r2SCAN+rVV10 run on C8H4BrN2OTl (space group P2_1/c, #14) finished: nearest neighbours (C–H) = 1.08 Å, nearest neighbours (C–N) = 1.16 Å, nearest neighbours (O–N) = 1.32 Å, nearest neighbours (C–C) = 1.39 Å, nearest neighbours (C–Br) = 1.90 Å, nearest neighbours (Tl–O) = 2.63 Å
r2SCAN+rVV10 run on La6AsP5 (space group C2/m, #12) finished: wavelength (dip in reflectance) = 480 nm, reflectance (dip in reflectance) = 29 %
DFT (r2SCAN) run on RaBi2O6 (space group P-31m, #162) finished: electron mass (in the ab plane) = 0.40 m_e, electron mass (along c) = 0.54 m_e
r2SCAN+U shifted to the HSE06 gap run on CoTa3(PO4)6 (space group P1) finished: refractive index at 589 nm (at 50° from c) = 1.76, refractive index at 589 nm (at 43° from b) = 1.77, refractive index at 589 nm (at 30° from a) = 1.80